1. alpha-DyAl3: r²SCAN Im ε_inter at ħω = 3 eV 22, Im ε_inter at ħω = 5 eV 7.8
2. Mn3Fe2O8 (space group Pmn21): r²SCAN+U mean Bader effective charge QB of Mn 1.91 e, mean Bader effective charge QB of Fe 1.84 e, mean Bader effective charge QB of O -1.18 e
3. C26H26N2O3S (space group P1): r²SCAN+rVV10 number of electrons in occupied 2p states per C atom 2.8, carbon 2p band centre (filled states only, valence band top at zero) -5.49 eV, number of electrons in occupied 1s states per H atom 0.7, hydrogen 1s band centre (filled states only, valence band top at zero) -6.31 eV, number of electrons in occupied 2p states per O atom 4.9, oxygen 2p band centre (filled states only, valence band top at zero) -3.52 eV
4. C13H10BrN3O (space group P-1): HSE06 calculated minimum direct energy gap 4.12 eV, calculated energy gap including spin-orbit interaction 4.12 eV